monoclinic ZrO2 in P21/c, Mn on Zr's site, charge 0, spin 3/2, about C1 symmetry, nucleus: Zr with 7 O at 2.04 to 2.26 Å, 3.12 Å from the atom with the most spin by PBEsol on HSE06 geometries (remark: hardly checked against measurements for such a metal; the isotropic part lacks core polarization) → axial ⁹¹Zr hyperfine coupling b (A∥ = a + 2b) -0.84 MHz
ordered Hf$_{0.5}$Zr$_{0.5}$O$_2$ in Pc, no. 7, pair made of La replacing Hf and Sc replacing Hf, polar orthorhombic phase, Hf and Zr in alternate (001) planes, charge -1, spin 1/2, about C1 symmetry, nucleus: Zr with 7 O at 2.03 to 2.30 Å, 3.96 Å from the atom with the most spin by PBEsol on HSE06 geometries (remark: this charge is never the stable one; the isotropic part lacks core polarization) → axial ⁹¹Zr hyperfine coupling b (A∥ = a + 2b) -5.99 MHz